Computed values

rev-vdW-DF2 gives the (010) surface of TiWB2 [Pmc21, #26] (film thickness 9.0 Å) (remark: doubtful: it includes the strain energy of another functional's geometry) a surface energy of 4.3 J/m². PET-OMat-S (machine-learned potential) gives the (110) surface of Ba3Ga4Si2 [C2/m, #12] (film thickness 12.1 Å) a surface energy of 0.7 J/m². r2SCAN predicts that the (010) surface of BaScCuSe3 [P21/m, #11] (film thickness 4.0 Å) has a surface energy of 0.5 J/m². r2SCAN+SOC predicts that the (010) surface of MoPt2-type WPt2 (film thickness 7.9 Å) has a surface energy of 3.1 J/m². EAM (force field) gives the (001) surface of Ta8Au [I4/mmm, #139] (film thickness 3.4 Å) a surface energy of 2.3 J/m². PBEsol predicts that the (100) surface of MgPtIn4 [I4/mcm] (6.9 Å film) has a surface energy of 0.7 J/m². BLYP gives the (11-20) surface of Na4AgCl5 [R-3m, #166] (film thickness 4.0 Å) (remark: doubtful: it includes the strain energy of another functional's geometry) a surface energy of 0.2 J/m². r2SCAN gives the (100) surface of NiAgCu5 [I4mm] (5.3 Å film) (remark: doubtful: it includes the strain energy of another functional's geometry) a surface energy of 1.7 J/m². WC gives the (010) surface of BaMgS2 [Pmmn, #59] (film thickness 12.5 Å) (remark: doubtful: it includes the strain energy of another functional's geometry) a surface energy of 0.5 J/m². PET-OMat-S (machine-learned potential) predicts that the (10-10) surface of Bi2AsTe [R-3m, #166] (film thickness 7.8 Å) has a surface energy of 0.3 J/m². PET-MAD-S 1.6 (machine-learned potential) gives the (10-10) surface of Ca2Cu3Ga [P63/mmc, #194] (film thickness 4.6 Å) a surface energy of 0.8 J/m². r2SCAN gives the (100) surface of SnS [I4/m, #87] (film thickness 11.1 Å) a surface energy of 0.1 J/m². r2SCAN predicts that the (001) surface of Mg6Ga5Al [Immm, #71] (film thickness 6.4 Å) has a surface energy of 0.7 J/m². vdW-DF3-opt1 gives the (11-20) surface of TaWMo2P4 [P3m1] (6.4 Å film) (remark: doubtful: it includes the strain energy of another functional's geometry) a surface energy of 2.7 J/m². r2SCAN+rVV10 gives the (100) surface of La2Ni4P3 [I-4m2, #119] (film thickness 5.9 Å) a surface energy of 1.7 J/m². LDA predicts that the (110) surface of VMo [P4/nmm] (10.8 Å film) (remark: doubtful: it includes the strain energy of another functional's geometry) has a surface energy of 3.2 J/m².